First-principles data

At the PBE level, ordered GaP0.25As0.75 in #121 shows a directionally averaged hole effective mass (harmonic mean) of 0.080 m0.
According to PBEsol+D3, LiSe2O2Cl in #44 (fixed LiS2O2Cl cell) has a directionally averaged hole effective mass (harmonic mean) of 0.979 m0.
According to PBE, CaCo2O4 in Pmmn (remark: doubtful) has a directionally averaged hole effective mass (harmonic mean) of 4.226 m0.
According to PBEsol, InB2P3 in R3 (+2% biaxial strain in the (11-20) plane) (remark: doubtful: the gap is so narrow that the bands may be inverted) has a directionally averaged hole effective mass (harmonic mean) of 0.355 m0.
At the r2SCAN level, NbYMg2O6 in #9 (remark: doubtful) shows a directionally averaged hole effective mass (harmonic mean) of 3.860 m0.
At the LDA level, TiSiC2 in #156 ((0001) in-plane biaxial strain of -1.5%) shows a directionally averaged hole effective mass (harmonic mean) of 0.717 m0.
According to rVV10, Ge4STeSe2 in Pm (-1.5% biaxial strain in the (001) plane, other dimensions held) has a directionally averaged hole effective mass (harmonic mean) of 0.863 m0, a strain energy per atom of 3.421 meV atom⁻¹ and an average in-plane stress (tensile positive) of -1.472 GPa.
At the r2SCAN level, ordered CuGa0.5Al0.5O2 in #7 (remark: doubtful) shows a directionally averaged hole effective mass (harmonic mean) of 6.362 m0.
According to PBE, beta-trisilicon tetranitride ((0001)-plane biaxial strain: +1.5%, cell clamped out of plane) has a directionally averaged hole effective mass (harmonic mean) of 1.105 m0, a strain energy per atom of 8.261 meV atom⁻¹ and an average in-plane stress (tensile positive) of 8.292 GPa.
According to GLLB-SC, yttrium orthoscandate in #194 (uniaxial strain ∥ [1-100]: +1.6%, transverse dimensions constant) (remark: doubtful) has a directionally averaged hole effective mass (harmonic mean) of 1.682 m0.
At the PBEsol level, Hf3SnPb2O9 in #164 shows a directionally averaged hole effective mass (harmonic mean) of 0.468 m0.
According to PBE, Mg2YVO6 in Cc has a directionally averaged hole effective mass (harmonic mean) of 5.422 m0.
At the PBE level, HfGe2SiO8 in Cmmm (+3.6% uniaxial strain along [010], other dimensions held) shows a directionally averaged hole effective mass (harmonic mean) of 1.941 m0.
According to PBEsol, SnZrSr2O6 in #87 (remark: doubtful) has a directionally averaged hole effective mass (harmonic mean) of 2.318 m0.
According to r2SCAN, AuAgK4P2 in #8 (remark: doubtful) has a directionally averaged hole effective mass (harmonic mean) of 1.979 m0.
According to PBEsol, YNbO4 in P-4m2 (at 6 GPa) has a directionally averaged hole effective mass (harmonic mean) of 1.309 m0.
According to PBEsol, Ag3AsSe3 in #161 (under an applied pressure of 1.5 GPa) (remark: doubtful: the gap is so narrow that the bands may be inverted) has a directionally averaged hole effective mass (harmonic mean) of 0.291 m0.
At the PW91 level, Ba2LaNbO6 in C2/m (-3.6% biaxial strain in the (001) plane) shows a directionally averaged hole effective mass (harmonic mean) of 2.090 m0.
According to PBE, HfKAsCl2 in #187 has a directionally averaged hole effective mass (harmonic mean) of 1.675 m0.
According to PBE+D3, Al4Sb3P in P-43m has a directionally averaged hole effective mass (harmonic mean) of 0.199 m0.
According to PBE, ordered W0.75Mo0.25O3 in #148 ((11-20) in-plane biaxial strain of +2%) (remark: doubtful) has a directionally averaged hole effective mass (harmonic mean) of 2.151 m0 and a strain energy per atom of 13.32 meV atom⁻¹.
At the PBEsol level, 10H-zinc monosulfide ((0001) in-plane biaxial strain of +0.5%) shows a directionally averaged hole effective mass (harmonic mean) of 0.388 m0. In experiments on unstrained ZnS (phase not stated), the hole mass is 0.57 m_e (weighted average).
At the PBE level, antifluorite Li2Te in Fm-3m shows a directionally averaged hole effective mass (harmonic mean) of 0.469 m0.
According to PBE+D3+SOC, matlockite-type SrFBr (strained +3.6% in shear between [001] and [110]) has a directionally averaged hole effective mass (harmonic mean) of 1.144 m0.
At the PBEsol level, SnHfPb3O7 in #107 shows a directionally averaged hole effective mass (harmonic mean) of 0.792 m0.
At the r²SCAN+rVV10 level, AlGa2PAs2 in #6 shows a directionally averaged hole effective mass (harmonic mean) of 0.207 m0.
According to PBE, WHfO5 in #31 ((010) in-plane biaxial strain of -1%) (remark: doubtful) has a directionally averaged hole effective mass (harmonic mean) of 2.317 m0.
At the vdW-DF-cx level, Zn4BeS5 in #119 shows a directionally averaged hole effective mass (harmonic mean) of 0.405 m0.
At the PBEsol level, ordered Cd0.5Zn0.5S0.5Se0.5 in #156 (fixed MgZnSSe cell) shows a directionally averaged hole effective mass (harmonic mean) of 0.306 m0.
According to GLLB-SC, Ga2InN3 in #8 has a directionally averaged hole effective mass (harmonic mean) of 0.308 m0.
At the GFN1-xTB (tight binding) level, ordered W0.5Mo0.5SSe in #156 (under an applied pressure of 2 GPa) shows a directionally averaged hole effective mass (harmonic mean) of 0.595 m0.
According to PBEsol, a sheet of ZnH2O2 (remark: doubtful) has a directionally averaged hole effective mass (harmonic mean) of 1.244 m0.